DFT results

With hybrid DFT (HSE06), we obtain for CdZnO2 (I-42d) an enthalpy of formation of -1.3 eV per atom.
With r2SCAN+rVV10, we obtain for the (100) surface of NbIrPt6B (P4/mcc) a work function Φ of 5.1 eV.
Calculations on Mg17Si12 (I-43m) with DFT (r2SCAN) yield a rigidity modulus of 7 GPa and an elastic modulus of 20 GPa.
Calculations on Fe3AlTe2 (P63/mmc) with DFT (r2SCAN) (remark: the magnetic order is undecided) yield a maximum on-site magnetic moment of 2.84 μ_B, a μ0M of 0.69 T, a magnitude of the spin polarisation of the Fermi-level density of states of 21 % and an energy gain of the FM state over the most stable alternative spin configuration of 2 meV per magnetic atom.
Calculations on YPt2B (P6222) (slab: large) with DFT (r2SCAN) (remark: −2.45 eV and −2.29 eV on other faces) yield an oxygen adsorption energy calculated with the r²SCAN functional of -2.82 eV.
With DFT (r2SCAN), we obtain for the (100) surface of Gd2Pd2O7 (Imma) an E_vac − E_VBM of 4.6 eV.
With DFT (r2SCAN), we obtain for RbV18S4 (P4/mmm) a calculated density of 5.27 g/cm³, an energy relative to the most stable decomposition products of 48 meV/atom, a cohesive energy (E_coh) of 4.63 eV per atom and a density of states at the Fermi energy of 0.93 per eV per atom.
With DFT (r2SCAN), we obtain for WIrSi (Pnma) a calculated density of 15.83 g/cm³, an energy relative to the most stable decomposition products of 91 meV/atom and a density of states at the Fermi energy of 0.17 per eV per atom.